DFT results

| Formula | Symmetry | Method | Remark | Mixing enthalpy with respect to Immm Rh5NiAl6 and Immm Co5NiAl6 [meV per atom] |
|---|---|---|---|---|
| Co3Rh2NiAl6 intermetallic | Immm | HISS | doubtful: the cells may be in different spin or electronic states, so their differences needn't come from the stated change | 110.7 |